Computed values

Within HSE06 hybrid DFT, Na2O3S (P-3, No. 147) is found to have a calculated widest DOS gap near the Fermi level E_F of 6.457 eV and a calculated E_gap (HOMO-LUMO) of 6.457 eV.

Within r2SCAN meta-GGA, v_Hf^{0} (next to 2 Al and 8 Ge) in Hf4AlGe7 (hafnium aluminum germanide) (C2, No. 5) (cell size N_atoms = 48) is found to have an average outward displacement of the defect's nearest neighbors of -0.117 Å and a maximum displacement of a host atom from its unrelaxed position of 0.190 Å.

WMo3C4 (tungsten molybdenum carbide) (Pmn2_1, No. 31) was studied in HISS, where its electronic DOS in a window of about ±0.4 eV centered on the Fermi energy equals 0.130 states/eV per atom.

V_Zr^{0} in intermetallic Hf2ZrAl (P4/mmm, No. 123) (cell size N_atoms = 32) was studied in GGA-PBEsol, where its electronic DOS in a window of about ±0.4 eV centered on the Fermi energy equals 0.817 states/eV per atom.

Within rVV10, Br_Te^{0} in BrCoTe (Pmmn, No. 59) (24-atom cell, μ_i = μ_i(pure element)) is found to have a formation enthalpy of -0.21 eV.

Within DFT-LDA, the (101) surface of ZrCd (P4/nmm) (8.7 Å film) is found to have an electronic DOS in a window of about ±0.2 eV centered on the Fermi energy of 1.052 states/eV per atom.

Within vdW-DF2, the (311) surface of gamma′-Ni3Al (Pm-3m) (5.3 Å film) (remark: doubtful: it includes the strain energy of another functional's geometry) is found to have a specific surface energy of 1.69 J/m².

an AsCdCs2H(100) slab (P2_1/m, No. 11) (t_film = 21.7 Å) was studied in r2SCAN meta-GGA, where its geometric slab thickness excluding atomic radii equals 19.27 Å and its minimum distance between any two atoms equals 1.878 Å.

intermetallic MnRu5Al4 (P4/mmm, No. 123) was studied in GGA-PBEsol, where its elastic stiffness coefficient c13 equals 163.8 GPa, its elastic stiffness coefficient c33 equals 345.5 GPa, its elastic stiffness coefficient c44 equals 143.1 GPa, its maximum local spin moment equals 2.519 Bohr magnetons, its polycrystalline Poisson's ratio ν (Hill average) equals 0.274 and its longitudinal sound speed in the polycrystalline material equals 6.743 km s⁻¹.

Within AM05, intermetallic Co7Ni2Cu (P3m1, No. 156) is found to have an electronic DOS in a window of about ±0.4 eV centered on the Fermi energy of 0.979 states/eV per atom, a near-E_F spin polarization of -62.32 % and a maximum local spin moment of 1.645 Bohr magnetons.

Within vdW-DF, S2Se4Zr3 (C2/m, No. 12) (remark: doubtful: it includes the strain energy of another functional's geometry) is found to have an enthalpy of formation of -1.55 eV/atom.

Within BEEF-vdW, MnNi5Sb (manganese nickel antimonide) (P4/mmm, No. 123) is found to have an electronic DOS in a window of about ±0.4 eV centered on the Fermi energy of 0.867 states/eV per atom, a near-E_F spin polarization of 22.14 % and a maximum local spin moment of 3.250 Bohr magnetons.